Computed values

[r2SCAN+rVV10 on rev-vdW-DF2 geometries] Ge(111), with one H on each top Ge atom, ordered monolayer of the alkene C8H8 (Ge-H* + R-CH=CH2 → Ge-CH2CH2R*, R = phenyl), 4.81 molecules per nm², 2 per cell (remark: this kind of calculation missed its lab check; such changes were mostly too negative): work function shift relative to the uncoated surface, from the vacuum potential step in the absence of band bending = -0.64 eV